RPBE predicts that tetragonal CoTi (P4/mmm, #123) (remark: doubtful: the cell and its end members may not have kept one structure) has an energy of mixing from Ti and Co in the Fm-3m structure of -421.1 meV/atom.